Computed values

At the rigid-ion Morse (force field) level, hexagonal Ni3ZnMg4O8 in P-6m2 shows an elastic Debye temperature θ_D of 477.7 K.